{"compound": "BiSbSe₃", "system": "ultrathin sheet", "method": "PBE", "electron affinity (EA) [eV]": 5.10}
{"compound": "La₂ScInO₆(010) surface", "space_group": "P2₁/c", "system": "11.7 Å thin film", "method": "PBEsol", "electron affinity (EA) [eV]": 2.83}
{"compound": "α-quartz germanium oxide(0001) surface", "space_group": "P3₂21", "system": "5.8 Å thin film", "method": "PBE0@PBE", "electron affinity (EA) [eV]": 5.44}
{"compound": "In₂TeSe", "space_group": "R3m", "system": "ultrathin sheet, 3 monolayers", "method": "PBE+D3(BJ)", "remark": "doubtful", "electron affinity (EA) [eV]": 4.33}
{"compound": "wurtzite-derived zinc silicon nitride(010) surface", "system": "6.3 Å thin film", "method": "PBE+D3(BJ)", "electron affinity (EA) [eV]": 3.56}
{"compound": "potassium hexafluorotitanate(IV)", "space_group": "P3̄m1", "system": "(101̄0) slab, 19.8 Å thin film", "method": "r2SCAN+D3(BJ)-ATM", "electron affinity (EA) [eV]": 2.41}
{"compound": "MgCdSTe(112̄0) surface", "space_group": "R3m", "system": "6.5 Å thin film", "method": "HSE06", "electron affinity (EA) [eV]": 3.43}
{"compound": "CdHgS₂(112̄0) surface", "space_group": "R3m", "system": "6.2 Å thin film", "method": "PBEsol", "electron affinity (EA) [eV]": 4.42}
{"compound": "TiSnO₄(100) surface", "space_group": "Pmn2₁", "system": "6.2 Å thin film", "method": "PBEsol+U", "electron affinity (EA) [eV]": 5.03}
{"compound": "rock-salt barium monoselenide(001) surface", "system": "16.7 Å thin film", "method": "r2SCAN", "electron affinity (EA) [eV]": 2.12, "observed": "BaSe (cubic, Fm-3m): electron affinity 0.95 eV (298 K)"}
{"compound": "rhombohedral aluminium carbide(112̄0) surface", "space_group": "R3̄m", "system": "8.4 Å thin film", "method": "PBE+D3(BJ)", "electron affinity (EA) [eV]": 3.71}
{"compound": "HfSiO4", "space_group": "Cmmm", "system": "(010) surface, 13.1 Å film", "method": "PBE", "electron affinity (EA) [eV]": 5.61}
{"compound": "3R-WS2", "space_group": "R3m", "system": "sheet, 2 layers", "method": "r2SCAN+D3(BJ)-ATM", "electron affinity (EA) [eV]": 4.02}
{"compound": "InGa₂As₃(100) surface", "space_group": "Imm2", "system": "6.1 Å thin film", "method": "LDA", "electron affinity (EA) [eV]": 4.96}
{"compound": "zinc-blende gallium(III) phosphide(110) surface", "space_group": "F4̄3m", "system": "7.8 Å thin film", "method": "PBE", "electron affinity (EA) [eV]": 4.08, "observed": "electron affinity 3.45 eV (single crystal, (110) face, cleaved surface, approximate preliminary value, photoemission)"}
{"compound": "Cd4HgTe5", "space_group": "Imm2", "system": "(100) surface, 4.6 Å film", "method": "PBE", "electron affinity (EA) [eV]": 3.15}